Task: estimate the DFT (PBEsol) result for Cd at the Bi position in Bi<sub>2</sub>Ca<sub>4</sub>Sb [I-42d, No. 122] (substitution level 1/8).
Answer: average DOS within approximately ±0.4 eV of the Fermi level 0.412 states/eV per atom

Q: What does TASK give for MnPbSn [Ima2, No. 46]?
A: The average DOS within approximately ±0.4 eV of the Fermi level is 0.505 states/eV per atom, the spin polarization near E<sub>F</sub> is -34.93 % and the largest local spin magnetic moment μ<sub>spin</sub> is 3.885 μB.

Q: What does r2SCAN+rVV10 give for a neutral Zr monovacancy (17-fold site) in SSb<sub>3</sub>Zr<sub>5</sub> [P-31m, No. 162] (54-atom simulation cell)?
A: The average DOS within approximately ±0.4 eV of the Fermi level is 0.530 states/eV per atom.

Q: What does HSE03 give for C at the N position (site 4 of 4) in N<sub>7</sub>Ti<sub>4</sub>Zr<sub>3</sub> [R-3m, No. 166] (14.3% C doping)?
A: The average DOS within approximately ±0.4 eV of the Fermi level is 0.307 states/eV per atom.

Q: What does DFT (PBEsol) give for Cd<sub>3</sub>PbSnTe<sub>5</sub> [Cm, No. 8]?
A: The average DOS within approximately ±0.4 eV of the Fermi level is 0.207 states/eV per atom.

Q: What does DFT (PBEsol) give for Sc substituting for Ca in CaYPd4In2 [P-6m2] (1 in 4)?
A: The average DOS within approximately ±0.4 eV of the Fermi level is 0.530 states/eV per atom.

Q: What does hybrid DFT (HSE06) give for a neutral Y monovacancy in CoSiY [P4/nmm, No. 129] (24-atom simulation cell)?
A: The average DOS within approximately ±0.4 eV of the Fermi level is 0.323 states/eV per atom.

Q: What does DFT (PBEsol) give for a neutral Zn monovacancy (next to 5 Ag, 2 La and 5 Zn) in Ag<sub>5</sub>LaZn<sub>7</sub> [C2, No. 5] (26-atom simulation cell)?
A: The average DOS within approximately ±0.4 eV of the Fermi level is 0.444 states/eV per atom.